Simulation summary

crystal  symmetry  case  theory  remark  result
Hf  P63/mmc  (10-11) surface, 17.0 Å slab, relaxed in the 1×1 cell, cut between atomic planes 2.02 Å apart, for the Hf atom 0.39 Å below the outermost atom  r²SCAN  r2SCAN probably overstates the clean faces' magnetism  z − z_bulk (z along the outward surface normal) -0.08 Å; in-plane displacement from the bulk position 0.08 Å; net Bader charge 0.06 e; minimum Hf-Hf distance 3.066 Å; atomic moment μ_at 0.17 μB
AlSb (aluminum antimonide)  F-43m  (100) surface, Al atom 0.04 Å below the topmost atom on the Al-terminated side of a relaxed 18.5 Å thick (1×1) slab, other side Sb-terminated, cleaved between planes 1.54 Å apart  r²SCAN  the clean faces are a reconstruction, which may need heat to form; may depend on the slab's thickness  z − z_bulk (z along the outward surface normal) -1.36 Å; in-plane displacement from the bulk position 1.74 Å; net Bader charge 0.69 e; minimum Al-Al distance 2.805 Å